Calculated properties

formula & space group & theory & result \\
\hline
C$_{3}$H$_{16}$N$_{6}$O$_{2}$S$_{3}$ & C2/c, No. 15 & r2SCAN + spin-orbit coupling & valence spin splitting 0.00 meV; valence spin splitting coefficient α 0.00 eV Å; conduction spin splitting 0.00 meV; conduction spin splitting coefficient α 0.00 eV Å \\
Na$_{2}$PbTeO$_{6}$ & Pnn2, No. 34 & r2SCAN + spin-orbit coupling & valence spin splitting 3 meV; conduction spin splitting 0.00 meV \\
ordered Ba$_{0.5}$Ca$_{0.5}$Te$_{2}$ & P4/nbm, No. 125 & r2SCAN + spin-orbit coupling & valence spin splitting 0.00 meV; valence spin splitting coefficient α 0.00 eV Å; conduction spin splitting 0.00 meV; conduction spin splitting coefficient α 0.00 eV Å \\
C$_{11}$H$_{11}$NO$_{2}$ & P2$_{1}$/m, No. 11 & r2SCAN + spin-orbit coupling & valence spin splitting 0.00 meV; valence spin splitting coefficient α 0.00 eV Å; conduction spin splitting 0.00 meV; conduction spin splitting coefficient α 0.00 eV Å \\
Na$_{3}$NpO$_{4}$(OH)$_{2}$·2H$_{2}$O & P2$_{1}$/c, No. 14 & r2SCAN + spin-orbit coupling & valence spin splitting 0.00 meV; valence spin splitting coefficient α 0.00 eV Å; conduction spin splitting 0.00 meV; conduction spin splitting coefficient α 0.00 eV Å \\
rhombohedral KIO$_{3}$ & - & r2SCAN + spin-orbit coupling & valence spin splitting 65 meV; valence spin splitting coefficient α 0.60 eV Å; conduction spin splitting 100 meV; conduction spin splitting coefficient α 0.96 eV Å \\
LiSbF6 & R-3 & r2SCAN + spin-orbit coupling & valence spin splitting 0.00 meV; valence spin splitting coefficient α 0.00 eV Å; conduction spin splitting 0.00 meV; conduction spin splitting coefficient α 0.00 eV Å \\
NaNS$_{2}$O$_{4}$F$_{2}$ & P2$_{1}$/c, No. 14 & r2SCAN + spin-orbit coupling & valence spin splitting 0.00 meV; valence spin splitting coefficient α 0.00 eV Å; conduction spin splitting 0.00 meV; conduction spin splitting coefficient α 0.00 eV Å \\
La2ZnHfO6 & R-3 & r2SCAN + spin-orbit coupling & valence spin splitting 0.00 meV; valence spin splitting coefficient α 0.00 eV Å; conduction spin splitting 0.00 meV; conduction spin splitting coefficient α 0.00 eV Å \\
La$_{3}$SiO$_{2}$N$_{3}$ & Fmm2, No. 42 & r2SCAN + spin-orbit coupling & valence spin splitting 0.00 meV; conduction spin splitting 0.00 meV \\
La$_{9}$InGe$_{3}$S$_{21}$ & R3, No. 146 & r2SCAN + spin-orbit coupling & valence spin splitting 0.00 meV; valence spin splitting coefficient α 0.05 eV Å; conduction spin splitting 2 meV \\
Bi$_{3}$TaO$_{7}$ & P$\bar{1}$, No. 2 & r2SCAN + spin-orbit coupling & valence spin splitting 0.00 meV; valence spin splitting coefficient α 0.00 eV Å; conduction spin splitting 0.00 meV; conduction spin splitting coefficient α 0.00 eV Å \\
Ag$_{2}$ZrTeO$_{6}$ & Fm$\bar{3}$m, No. 225 & r2SCAN + spin-orbit coupling & valence spin splitting 0.00 meV; valence spin splitting coefficient α 0.00 eV Å; conduction spin splitting 0.00 meV; conduction spin splitting coefficient α 0.00 eV Å \\
C$_{6}$H$_{10}$Ba$_{2}$O$_{12}$S$_{2}$ & P2$_{1}$/m, No. 11 & r2SCAN + spin-orbit coupling & valence spin splitting 0.00 meV; valence spin splitting coefficient α 0.00 eV Å; conduction spin splitting 0.00 meV; conduction spin splitting coefficient α 0.00 eV Å \\
LaAs$_{2}$ & P2$_{1}$/c, No. 14 & r2SCAN + spin-orbit coupling & valence spin splitting 0.00 meV; valence spin splitting coefficient α 0.00 eV Å; conduction spin splitting 0.00 meV; conduction spin splitting coefficient α 0.00 eV Å \\
cesium potassium thallium chloride CsKTlCl3 & No. 11 & r2SCAN + spin-orbit coupling & valence spin splitting 0.00 meV; valence spin splitting coefficient α 0.00 eV Å; conduction spin splitting 0.00 meV; conduction spin splitting coefficient α 0.00 eV Å \\